Simulation summary

crystal	system	theory	remark	smallest bonded Si–C distance [angstrom]	largest bond length d(Si–C) [angstrom]	smallest bonded Si–Cl distance [angstrom]	largest bond length d(Si–Cl) [angstrom]	r(Si_ads–O_surf) [angstrom]	height h above the top non-H atom of the adsorbate-free slab [angstrom]
amorphous HfO2 with 6.7 OH per nm²	Si atom (bonded to 2 C and 2 Cl, and to O of the surface) of intact adsorbed SiMe2Cl2, coverage 0.84 per nm²	r2SCAN+rVV10	one small patch, and a learned potential made the glass; at best metastable, as a reacted form is lower; a bond of the surface opens	1.86	1.88	2.35	2.39	1.66	0.1